First-principles data

rev-vdW-DF2 run on In substituting for one W atom at a depth of 5.1 Å in Si-terminated tetragonal WSi2(112) (remark: this method missed its lab check on pure metals) finished: substitution energy (In taken from gaseous InH3 minus 3/2 H2, W returned to solid W) = 1.93 eV
r²SCAN+rVV10 on rescaled rev-vdW-DF2 geometries run on Ag substituting for one Ir atom 0.7 Å beneath the stepped Ir(211) surface (remark: the same calculation in rev-vdW-DF2 missed its lab check on pure metals) finished: substitution energy (Ag taken from solid Ag, Ir returned to solid Ir) = 0.24 eV, segregation energy (from the like site 4.6 Å deep, negative if this site is favored) = -1.35 eV
RPBE on rescaled rev-vdW-DF2 geometries run on H substituting for one Al atom at a depth of 2.5 Å in Al/Sc-terminated Al3Sc(111), H sits at the side of the vacancy, whose formation is included (remark: the same calculation in rev-vdW-DF2 missed its lab check on pure metals; metastable, as the impurity lies lower away from the site) finished: substitution energy (H taken from gaseous ½ H2, Al returned to solid Al) = 1.63 eV, segregation energy (from the like site 4.9 Å deep, negative if this site is favored) = -0.01 eV
r²SCAN+rVV10 on rescaled rev-vdW-DF2 geometries run on one I atom replacing one Si atom 5.1 Å under the Si-terminated (011) face of PtSi, shortest axis b, longest axis c (remark: the same calculation in rev-vdW-DF2 missed its lab check on pure metals) finished: substitution energy (I taken from gaseous HI minus ½ H2, Si returned to solid Si) = 3.99 eV